Simulation summary

Compound, Space group, expt., Functional, Result
ZnSbS3, C2/m, -, LDA, volume 21.9 Å³/atom
zincblende magnesium sulphide, -, "a = 5.62 Å (zincblende); MgS (cubic, Fm-3m): density 2.68 g/cm³ (theoretical density)", HSE06, lattice constant a 5.663 Å; density 2.062 g/cm³; mean distance to the nearest neighbour 2.452 Å; mean distance from Mg to its 4 nearest neighbours 2.452 Å
Sc3GeS2, P-3m1, -, PBEsol, density of states within about 0.2 eV of the Fermi level 0.457 states/eV per atom; shear modulus (Hill average) 53.70 GPa; Young's modulus (Hill average) 135.5 GPa; elastic constant C11 155.3 GPa; elastic constant C12 54.14 GPa; elastic constant C13 71.22 GPa
LiTiRhPb, F-43m, -, PBEsol on HSE06 bands+SOC, hole mobility at 300 K (mean over directions) 20.13 cm²/(V s)